Crystal & System & Theory & Remark & ΔE$_{seg}$ vs. mid-slab site (< 0 if segregation is favored) [eV per Al] \\
\hline
a free-standing (001) film of 6 cation layers cut from polar orthorhombic (Pca21) HfO2 & polar axis c, 1×2 cell, with 2 × (OH⁻ added on the positive face and H⁺ added on the negative face), doped with 1 Al for Hf and 1 F for O per 52 Å² cell, dopants in the outermost cation layer at the polarization's positive face & LDA on r2SCAN+rVV10 geometries & the same calculation in r2SCAN+rVV10 missed its lab check; includes a rearrangement of a face with the dopants in the middle & -0.847 \\